Q: What does r²SCAN ΔSCF give for the mean line of the regular Si atoms 3 to 5.5 Å from the metal in the amorphous SiO2 in a stack of amorphous SiO₂ layer between (001)-oriented TiN electrodes with an additional 1.7 oxygen atoms per square nanometre (remark: one small model of the interface; the oxide's binding energies are probably too high)?
A: The Si 2p BE (vs. EF, calibrated to one measured line) is 103.73 eV.

Task: estimate the r²SCAN ΔSCF on HSE06 geometries result for the mean line of the regular Si atoms inside the amorphous SiO2 in a stack of SiO₂ on (001) silicon (model 4) (remark: one small model of the interface; includes this model's interface dipole).
Answer: Si 2p core-level binding energy referenced to the VBM of silicon and calibrated against one experimental peak 103.51 eV